We ran r2SCAN meta-GGA on orthorhombic HoAlO3 and found that its electronic permittivity is 3.82, its ionic permittivity is 12.2, its refractive index is 1.95, its birefringence is 0.035, its reflectance below the gap is 0.104 and its electronic polarisability is 5.82 Å³ per formula unit.

We ran r²SCAN+U on monoclinic VMoO5 (Cm, no. 8) and found that its net magnetic moment is 0.00 μB/atom.

When monoclinic LaCuMnSe3 (P2_1/m, no. 11) (at 300 K) is calculated with r2SCAN meta-GGA, the lattice thermal conductivity within one 100 nm grain (a) is 0.77 W/(m K), the lattice thermal conductivity within one 100 nm grain (b) is 1.5 W/(m K) and the lattice thermal conductivity within one 100 nm grain (c) is 0.93 W/(m K).

When rhombohedral ZnBeS2 (R3m, no. 160) is calculated with r2SCAN meta-GGA, the mean phonon frequency (Zn) is 164 cm-1, the mean phonon frequency (Be) is 446 cm-1 and the mean phonon frequency (S) is 287 cm-1.

We ran r2SCAN meta-GGA on monoclinic GdS2 (P2_1/c, no. 14) and found that its mean on site force constant (Gd) is 119 N/m and its mean on site force constant (S) is 117 N/m.

We ran r²SCAN+rVV10 on rhombohedral HfP2Se6 (R3, no. 146) (at 300 K) and found that its lattice thermal conductivity (a) is 3.4 W/(m K), its lattice thermal conductivity (b) is 3.4 W/(m K) and its lattice thermal conductivity (c) is 0.91 W/(m K).

When hexagonal YNi2Al3 (P6/mmm, no. 191) is calculated with r2SCAN meta-GGA, the phonon-limited resistivity at 300 K is 15.0 μΩ cm.

When monoclinic Sn3O4 (P2_1/c, no. 14) (at 600 K) is calculated with r²SCAN+rVV10, the median speed (heat carriers along the worst direction) is 1.4 km/s and the median lifetime (heat carriers along the worst direction) is 36 ps.

We ran r2SCAN meta-GGA on monoclinic Y2Al3Si2 (C2/m, no. 12) and found that its resistivity rise at 300 K is 0.39 % per K, its resistivity at 77 K is 1.6 μΩ cm, its resistivity of 8nm wire along best of three axes at 300 K is 39 μΩ cm, its current weighted mean free path at 300 K is 14 nm, its Drude lifetime at 300 K is 17 fs and its electronic thermal conductivity by Wiedemann Franz at 300 K is 48 W/(m K).

We ran r²SCAN + SOC on Ag2CdO4 (I41/amd) (remark: The undoped crystal's own electrons and holes change the coefficient by 10 μV/K or more up to 10¹⁸ per cm³ at 600 K and up to 10²⁰ at 900 K, and the second set's often at heavier doping and lower temperature too. Those values, of which some even have their sign reversed, hang on the gap, and on giving electrons and holes the same relaxation time. r2SCAN usually makes a gap too narrow. HSE06 gives these bands a gap of 1.99 eV) and found that its undoped conductivity over relaxation time (a, 600 K) is 0.010 ×10¹⁸ per Ω m s, its undoped conductivity over relaxation time (a, 900 K) is 0.25 ×10¹⁸ per Ω m s, its undoped conductivity over relaxation time (c, 600 K) is 0.0054 ×10¹⁸ per Ω m s and its undoped conductivity over relaxation time (c, 900 K) is 0.12 ×10¹⁸ per Ω m s.

We ran r2SCAN meta-GGA on monoclinic InIrSe3 (C2/m, no. 12) (at 300 K) and found that its lattice thermal conductivity (a) is 11 W/(m K), its lattice thermal conductivity (b) is 9.2 W/(m K) and its lattice thermal conductivity (c) is 5.3 W/(m K).

We ran r2SCAN meta-GGA on monoclinic La2ScRhO6 (P2_1/c, no. 14) (at 300 K) and found that its cubic forces at classical thermal displacements percent of harmonic is 15, its four phonon percent of heat carrying phonons scattering is 5 and its tunnelling percent of conductivity is 8.